Computed values

clean (100) facet of TiN, ordered monolayer of the thiol C10H5F17S (R-SH → RS* + ½ H2, R = 1H,1H,2H,2H-perfluorodecyl), areal density 3.2 nm⁻², 2-molecule supercell; r2SCAN+rVV10 on rev-vdW-DF2 geometries (remark: this kind of calculation missed its lab check; such changes were mostly too negative); ΔΦ: 1.73 eV
β-Si3N4(0001) with 6.0 OH and 6.0 NH per nm², reaction O-[C3H9Si]* + HfCl4 → O-HfCl3* + [C3H9Si]Cl at a full inhibitor layer of (dimethylamino)trimethylsilane (bound by SiMe3(NMe2) + H* → SiC3H9* + C2H7N; 2.0 per nm²), less one molecule per cell,, 1.50 nm² cell, gas at 10 Pa; transition-state theory on HSE06-D3(BJ)//r2SCAN+rVV10 (remark: not checked against measurements; the slab has a lower form; with estimated vibrations); log10 of the net turnover frequency in s⁻¹ at 150 °C, neglecting competing reactions: -28.0; log10 of the net turnover frequency in s⁻¹ at 250 °C, neglecting competing reactions: -20.1; log10 of the net turnover frequency in s⁻¹ at 350 °C, neglecting competing reactions: -14.8
polar orthorhombic (Pca21) Hf0.5Zr0.5O2 with Ca on 3.12% of the cation sites and compensating vacancies on 1.56% of the O sites, clamped to the polar phase's (001) plane at +3% biaxial strain, in its own lowest orientation, one quasi-random Zr16Hf15CaO63 cell; r2SCAN+rVV10; effective coordination number (ECN) of O: 3.3; average bond length of O: 2.146 angstrom
gaseous CFClI⁺, singlet, cation of: chlorofluoroiodomethyl radical; ωB97X-D3(BJ); C–F interatomic distance: 1.272 angstrom; C–Cl interatomic distance: 1.633 angstrom; C–I interatomic distance: 1.995 angstrom; bond angle ∠(Cl–C–F): 116 °; bond angle ∠(Cl–C–I): 125 °; bond angle ∠(F–C–I): 119 °